Simulation summary

| formula | symmetry | system | theory | remark | total magnetic moment per cell [Bohr magnetons] | maximum local spin moment [Bohr magnetons] |
|---|---|---|---|---|---|---|
| tungstenite (tungsten(IV) sulfide) | No. 194 | erbium-for-tungsten substitution, site fraction 1/8 | rVV10 | doubtful | 0.938 | 2.715 |